Simulation summary

Crystal & Space group & Case & Functional & Remark & Top optical phonon [cm-1] \\
\hline
cubic WMo₂Cr & F-43m, no. 216 & (001) in-plane biaxial strain of -1.5% & MACE-MPA-0 (machine-learned potential) & without LO-TO splitting & 267 \\
orthorhombic In₄GaP₄Sb & Imm2, no. 44 & - & r2SCAN & without LO-TO splitting & 333 \\
tetragonal Sc₂NbZn & P4/mmm, no. 123 & under biaxial strain of -3.6% in the (100) plane, other dimensions fixed & PBEsol & without LO-TO splitting & 263 \\
rhombohedral AsSeCl & R3m, no. 160 & - & PET-OMAD-S+D3(BJ) (machine-learned potential) & without LO-TO splitting & 287 \\
orthorhombic TiMo₂ & Cmmm, no. 65 & using the TiNb₂ cell parameters & r2SCAN & without LO-TO splitting & 216 \\
CaThBr6 & C2/m & - & HSE06+D3(BJ) & without LO-TO splitting & 229 \\
tetragonal HfTiN₂O & I4mm, no. 107 & (110) in-plane biaxial strain of -0.8% & PBEsol & without LO-TO splitting & 833 \\
InAlCl6 & C2 & - & rVV10 & without LO-TO splitting & 349 \\
tetragonal SrTiSb & I4/mmm, no. 139 & - & r2SCAN & without LO-TO splitting & 219 \\
tetragonal Ni₂CuAl & P4/mmm, no. 123 & - & PBEsol & without LO-TO splitting & 331 \\
monoclinic Cd₃Hg₃Se₂S₄ & Cm, no. 8 & - & r2SCAN & without LO-TO splitting & 280 \\
NbTaV & Imma & +4.5% shear strain between [100] and [001] & r2SCAN & without LO-TO splitting & 331 \\